{"compound": "α-quartz SiO2(0001) slab at a geminal hydroxyl coverage of 9.7 OH/nm²", "system": "etch step (*O)Si(OH)3 + H2O(g) → *OH + Si(OH)4(g) (H2O breaking the last Si-O back bond; once the site has reacted with 1 H2O), 1.44 nm² cell", "method": "HSE06-D3(BJ)//r2SCAN+rVV10", "remark": "not checked against measurements; a better way to the gas may need less", "desorption energy of the gaseous product [eV]": 1.42}
{"compound": "H-covered Si(110) with one adatom bound to each topmost Si", "system": "etch step (*Si)(*SiH)2SiH + HCl(g) → (*Si)(*SiH)2SiCl + H2(g) (HCl replacing H), 1.25 nm² cell", "method": "RPBE//r2SCAN+rVV10", "remark": "not checked against measurements; includes a rearrangement after desorption", "desorption energy of the gaseous product [eV]": -0.99}